FrRbSb3 (Fmmm), neutral Rb-on-Fr antisite, 30-atom cell, from the pure elements by PET-MAD-S 1.6 (machine-learned potential) => formation energy -0.01 eV
Ga2SSe2 (I4_1md, #109), Va(S)^{×} defect, relative to the pure elements, supercell of 30 atoms by AM05 (remark: doubtful: it includes the strain energy of another functional's geometry) => formation energy 2.26 eV
Sr3Fe2GaO9 (P-3m1, #164), Va(Fe)^{×} defect, relative to the pure elements, supercell of 45 atoms by DFT (r2SCAN) => formation energy 7.98 eV
Hf4AlC3 (P6_3/mmc, #194), Va(C)^{×} defect (site 1 of 2), relative to the pure elements, supercell of 48 atoms by DFT (PBEsol) => formation energy 1.92 eV
Ca9In4N (P-1, #2), Va(Ca)^{×} defect (11-fold site), relative to the pure elements, supercell of 28 atoms by PET-OMAD-S (machine-learned potential) => formation energy 1.62 eV
In2PbF4, Pb(In)^{×} defect in a sheet, relative to the pure elements, supercell of 28 atoms by DFT (r2SCAN) => formation energy 1.57 eV
K2MgC2O6 (R-3m, #166), Va(C)^{×} defect, relative to the pure elements, supercell of 33 atoms by hybrid DFT (HSE06) (remark: doubtful: it includes the strain energy of another functional's geometry) => formation energy 10.73 eV
Au2AgIn2 (Pmmn), neutral Au vacancy (next to 2 Ag and 6 In), 30-atom cell, from the pure elements by DFT (r2SCAN) => formation energy 1.07 eV
SrNb6Sn6 (P6/mmm), neutral Nb vacancy, 26-atom cell, from the pure elements by MACE-MPA-0 (machine-learned potential) => formation energy 1.45 eV
GdAuCu4 (F-43m), neutral C interstitial, 24-atom cell, from the pure elements by PET-OMat-S (machine-learned potential) => formation energy 2.39 eV
TiSbTe (C2/m, #12), Ti(Te)^{×} defect, relative to the pure elements, supercell of 30 atoms by hybrid DFT (HSE06) (remark: doubtful: it includes the strain energy of another functional's geometry) => formation energy 2.73 eV
Ti2CoNiSi2 (Pmc2_1, #26), Co(Ni)^{×} defect, relative to the pure elements, supercell of 24 atoms by optB88-vdW (remark: doubtful: it includes the strain energy of another functional's geometry) => formation energy 0.04 eV
Ba6ZrS8 (Fm-3m, #225), Va(Ba)^{×} defect, relative to the pure elements, supercell of 30 atoms by AM05 (remark: doubtful: it includes the strain energy of another functional's geometry) => formation energy 6.84 eV
ordered Ba0.75Ca0.25Te (P2/c, #13), Va(Ba)^{×} defect (site 2 of 3), relative to the pure elements, supercell of 32 atoms by DFT (PBEsol) => formation energy 5.90 eV
AgCuIn4 (Fmmm, #69), Ag(i)^{×} defect, relative to the pure elements, supercell of 24 atoms by PET-OMat-S (machine-learned potential) => formation energy 0.40 eV
Pb3Zr2TiO9 (P3m1, #156), Va(Zr)^{×} defect (site 2 of 2), relative to the pure elements, supercell of 30 atoms by SevenNet-0+D3(BJ) (machine-learned potential) => formation energy 14.30 eV